Calculated properties

Q: What does MS1 give for Li2BaCaSb2 (P-3m1)?
A: The me* is 0.40 m_0.

Task: estimate the r2SCAN result for MgSeO4 (I-4).
Answer: me* 0.67 m_0

Q: What does HSE06 give for trigonal Mn2HfO6 (P-31m) (remark: not the ground state; doubtful)?
A: The me* is 0.83 m_0.

Q: What does PBEsol+D3(BJ) give for orthorhombic Ca2C3 (Pnnm)?
A: The me* is 0.68 m_0.

Task: estimate the r2SCAN+D3(BJ)-ATM result for orthorhombic AlGa2In3Sb6 (Pmm2).
Answer: me* 0.03 m_0

Q: What does mTASK give for monoclinic Ga2Cs2As2O (C2/m) (remark: doubtful)?
A: The me* is 0.33 m_0.

Task: estimate the AM05 result for orthorhombic ZnCdMg2Se3S (Amm2).
Answer: me* 0.16 m_0

Q: What does mBJ give for RaAuSeF (P4/nmm)?
A: The me* is 0.33 m_0.

Task: estimate the SG4 result for orthorhombic CdMgCa2O4 (Cmmm).
Answer: me* 0.25 m_0

Task: estimate the HSE06 result for MgMoO4 (Cmcm).
Answer: me* 2.96 m_0

Task: estimate the PBEsol result for monoclinic GaInCu2O4 (P2/m).
Answer: me* 0.48 m_0

Q: What does r2SCAN give for monoclinic Zn3PbSe2Te2 (Cm)?
A: The me* is 0.22 m_0.